First-principles data

| crystal | space group | theory | remark | mixing energy relative to Al5As4Sb and Al5P4Sb in the Imm2 structure [meV per atom] |
|---|---|---|---|---|
| Al5As3PSb | Cm | HSE06 | doubtful: it includes the strain energy of another functional's geometry | 2.297 |